r²SCAN molecular dynamics gives one impact of a neutral 35 eV Ar atom on reconstructed F-terminated amorphous SiO2 (incident along the normal, aimed at a point 0.1 Å from the highest atom, which is F, on a line that passes 0.10 Å from F 0.8 Å above the top and 1.02 Å from Si 0.4 Å below the top, slab at 0 K, at the moment of the greatest force on the projectile) (remark: the slab is thin for this impact; one trajectory, not a mean; a learned potential made the glass) a depth of the projectile relative to the highest host atom (positive below, negative above) of -2.01 angstrom.
r²SCAN molecular dynamics predicts that one impact of a neutral 25 eV Ar atom on Si(111) functionalized with CH3 at one per top Si atom (incident normal to the surface, aimed at a point 0.1 Å from the highest Si atom, on a line 0.96 Å from H 2.3 Å above the top and 0.99 Å from H 2.3 Å above the top, slab at 0 K, depths below the host's highest atom, with negative values above it) (remark: one trajectory, not a mean) has an instantaneous penetration depth of the projectile at 1.2 fs of -5.32 angstrom, an instantaneous penetration depth of the projectile at 7.1 fs of -4.67 angstrom, an instantaneous penetration depth of the projectile at 13.1 fs of -4.02 angstrom, an instantaneous penetration depth of the projectile at 19.8 fs of -3.40 angstrom, an instantaneous penetration depth of the projectile at 31.5 fs of -2.75 angstrom and an instantaneous penetration depth of the projectile at 72.1 fs of -2.84 angstrom.